Computed values

formula & space group & case & functional & remark & result \\
\hline
amorphous SiO2 of ordinary density, built by bond switching & - & one HF molecule, at one cell's bottleneck, in a ring of 7 Si and 7 O atoms, centred 2.45 Å from the nearest atom of the undisturbed glass, closest contact H to O 1.62 Å & r²SCAN+rVV10 & not checked against measurements; the glass is a bond-switching model & permeation energy barrier ΔE$_{perm}$ (top of the easiest pathway through the glass, with the free gas as zero) -0.10 eV; energy barrier for diffusion along the easiest path through the glass (highest point minus lowest-energy site) 0.40 eV; zero-point energy (ZPE) correction to the energy barrier for permeation 0.08 eV \\
bond cleavage in Ta(CH$_3$O)(NH$_2$)* yielding Ta(CH$_3$O)(NH)* + H* on ε-TaN(10$\bar{1}$1) terminated by N atoms & - & - & r²SCAN+rVV10//rev-vdW-DF2 & the same calculation in rev-vdW-DF2 missed its lab check; the barrier may be too low, as DFT didn't follow the whole path & activation energy from the adsorbed reactant 0.92 eV \\
bare Mo(110) surface & - & band of the skeletal bend at C bonded to two C, Mo and N (mixed with the symmetric Mo-N stretch of NH bonded to C and two Mo; the 3rd highest in wavenumber of 3 such; one mode per cell) at the reacting site after the step aniline → NHPh* + H* (aniline dissociates at a bond to H), 1.1 nm² supercell & rev-vdW-DF2 & not checked against measurements; the product may have lower forms & integrated IR absorption intensity per cell, polarised along the surface normal 0.5 km/mol \\
amorphous In2O3 & - & O atom (bonded to 4 In; 3.66 Å from the defect) at two interstitial H from a split H2 (charge 0; as one H on metal and a hydroxyl; the metals nearest to either H are In at 1.7 Å, In at 2.7 Å, In at 2.8 Å, In at 2.9 Å and In at 3.2 Å) & r2SCAN & such values missed their lab check; a learned potential made the glass; includes a lasting rearrangement of the glass & C_Q (e²qQ/h) of ¹⁷O 2.20 MHz; η (EFG) 0.38 \\
a-TiSi$_2$O$_6$ & - & one Ar atom, static geometry at the minimum-energy site of one simulation cell, centre 3.07 Å from the closest atom of the guest-free glass, closest contact Ar···O = 3.14 Å & r²SCAN+rVV10 & a learned potential made the glass & net charge on the Ar atom by Bader partitioning 0.00 e; maximum atomic displacement of the glass 0.06 Å; host strain energy 0.01 eV \\
4H-carborundum & - & carbon–chlorine complex (C$_{Si}$–Cl$_{C}$), at the h site of C and the k site of Si, spin moment 0 μB in charge state +1 and 1 μB in charge state 0 & HISS & such values missed their lab check & Franck–Condon energy E$_{FC}$ in final charge state +1, from the ground-state geometry of initial charge state 0 0.82 eV; Huang–Rhys factor in charge state +1, starting from the geometry of charge state 0 15; effective mode energy in charge state +1, one-dimensional +1/0 configuration coordinate 53 meV; Franck–Condon energy E$_{FC}$ in final charge state 0, from the ground-state geometry of initial charge state +1 0.66 eV; Huang–Rhys factor in charge state 0, starting from the geometry of charge state +1 12; effective mode energy in charge state 0, one-dimensional +1/0 configuration coordinate 49 meV \\
h-BN & P63/mmc & C on B's site next to interstitial H, at the measured lattice, charge +1, spin 1/2, about C3v symmetry, nucleus: B with 3 N at 1.43 to 1.47 Å, 2.9 Å from the atom with the most spin, mean of 6 alike & r²SCAN on HSE06 geometries & this charge is never the stable one; in a test radical the isotropic part was over 25% off the all-electron value & isotropic component of the boron-11 hyperfine interaction -6.91 MHz; axial part b of the boron-11 hyperfine tensor (where A∥ = a + 2b) 0.90 MHz \\
interstitial O near the interface of Al2SiO5 on GaN(0001) & - & 4.6 Å into the amorphous Al2SiO5 from interface 2, the N face, (000-1), of GaN against Al2SiO5, bonded to 2 Al + 1 O at charge 0, bonded to 2 Al at charge -2 & TASK & one site in one model; shallow levels aren't counted; includes a wider rearrangement of the stack; the defect moves or rebonds away from this site; its depth differs with its charge & stable charge state at the VBM of GaN 0.00 e; equilibrium charge state with E$_F$ at the conduction band edge of GaN -2 e \\
Al$_7$GaN$_8$ & Cm & carbon substitutional on aluminum (C$_{Al}$), ordered-alloy cell, site 4b, N coordination number 4, mean interatomic distance to these N atoms 1.89 Å & r2SCAN & - & nearest-neighbour C–N distance, charge state -2 1.50 Å; off-centre displacement of the C atom at charge -2 1.06 Å; nearest-neighbour C–N distance, charge state -3 1.30 Å; off-centre displacement of the C atom at charge -3 1.79 Å \\
wurtzite zinc monoxide & - & copper–silicon complex (Cu$_{Zn}$–Si$_{Zn}$), charge +2, C1 symmetry, local vibrational mode: the 3rd highest of 4, mainly a stretch of O-Si & r2SCAN & its lab check passed, but had no case like this & harmonic wavenumber 811 cm⁻¹; harmonic frequency with the defect's ²⁸Si replaced by ³⁰Si 799 cm⁻¹; harmonic wavenumber after ¹⁶O → ¹⁸O isotopic substitution of one oxygen atom 1.67 Å from the defect's silicon 800 cm⁻¹ \\
borophosphosilicate glass with three B and two P to 14 Si (modelled as Si28B6P4O75) & - & reaction Si-O + H2S → Si-SH + H-O of one molecule with one Si-O bond, at one 1.6 Å bond picked for a low product, with the attacked Si bonded to 4 O, and the leaving O to 1 B and 1 Si at an angle of 140° to the bond & PBE0-D3(BJ) on r²SCAN+rVV10 geometries & the same calculation in r2SCAN+rVV10 missed its lab check on reaction energies; the glass is a bond-switching model & reaction energy relative to the gas-phase molecule and the pristine glass (negative = exothermic) 0.02 eV \\
perovskite-type BaTiO$_3$ in which lanthanum replaces 1 of the barium atoms and aluminum replaces 1 of the titanium atoms in 8 formula units & - & single-domain crystal at 0 K modeled by one zero-stress SQS, strain held fixed, space group R3m, pseudocubic lattice constants a ≤ b ≤ c & LDA & the same calculation in r2SCAN+rVV10 missed its lab check; the cell is polar, so this may be a frozen ferroelectric's response & mean static relative permittivity 196; ε$_a$(0) 196; total (electronic + ionic) dielectric constant along b 196; zero-frequency relative permittivity for E ∥ c 196 \\
a shorted capacitor of polar (Pca21) HfO2 (111) between Ru(0001) electrodes & - & 6 cation planes thick, hcp Ru strained to fit the film, abrupt single-domain model, polarization counted from cubic fluorite, with 1/2 O removed for each outermost cation at its top interface & RPBE on r²SCAN+rVV10 geometries & not checked against measurements & Δ[(φ$_n$,top + φ$_n$,bottom)/2] between polarization states (up − down) -0.18 eV; energy difference between polarization states (up minus down) -0.17 J/m² \\
monoclinic zirconium oxide & - & magnesium–titanium complex (Mg$_{Zr}$–Ti$_{Zr}$), defect charge of -2 & r2SCAN & such values missed their lab check & initial-state ΔE$_B$(O 1s) w.r.t. perfect crystal (one atom at r = 4.1 Å from defect center, higher-valued of 2 site types at this r) -0.44 eV \\
2H-MoSe2 & P63/mmc & K on Mo's site & DD-RSH-CAM & a charge may not be stable; a further charge may be stable & maximum stable charge state 1 e; lowest stable charge state -2 e \\
P substituting for Al at the coincidence interface of NiAl(110) with two sheets of graphene & - & solute coverage of one atom per 1.04 nm², surface unit cells matched 9:20, relative rotation 30°, 0.8% and -1.2% strain on graphene & r²SCAN+rVV10 & not checked against measurements; an idealized interface, with no sites tried inside the graphene & ΔE$_{FS}$ of a substitutional solute, bulk NiAl site to NiAl fracture surface (negative if bound) -1.09 eV \\